Computed values

Within HSE, H interstitial in amorphous InGaZnO₄ (168-atom cell, configuration 1) (remark: a learned potential made the glass; the activation energy is too high, to judge by measurements; the highest saddle's energy is only estimated) is found to have an activation energy for long-range migration out of the deepest trap site, charge +1 of 1.45 eV.